Computed values

SrPt2Al (Pnma) | r²SCAN | average net Bader charge per Sr atom 1.43 e | average net Bader charge per Pt atom -1.72 e | average net Bader charge per Al atom 2.00 e
AmNi2GeP (I4mm) | r²SCAN | average net Bader charge per Am atom 1.32 e | average net Bader charge per Ni atom -0.11 e | average net Bader charge per Ge atom -0.27 e | average net Bader charge per P atom -0.82 e
Ca3HfPt4 (P4/mmm) | r²SCAN | average net Bader charge per Ca atom 1.37 e | average net Bader charge per Hf atom 1.89 e | average net Bader charge per Pt atom -1.50 e
RbBeTiSe3 (P21/m) | r2SCAN+rVV10 | average net Bader charge per Rb atom 0.81 e | average net Bader charge per Be atom 1.64 e | average net Bader charge per Ti atom 1.61 e | average net Bader charge per Se atom -1.35 e
TiCuGa (P63/mmc) | r²SCAN | average net Bader charge per Ti atom 1.28 e | average net Bader charge per Cu atom -0.72 e | average net Bader charge per Ga atom -0.56 e
AcCuCl4 (I41/a) | r2SCAN+rVV10 | average net Bader charge per Cu atom 0.69 e | average net Bader charge per Ac atom 2.26 e | average net Bader charge per Cl atom -0.74 e
Ga2CrPuO8 (Cmmm) | r2SCAN+U | average net Bader charge per Ga atom 2.04 e | average net Bader charge per Cr atom 2.11 e | average net Bader charge per Pu atom 2.70 e | average net Bader charge per O atom -1.11 e
V4MnAl (C2/m) | r²SCAN | average net Bader charge per V atom 0.20 e | average net Bader charge per Mn atom -0.92 e | average net Bader charge per Al atom 0.11 e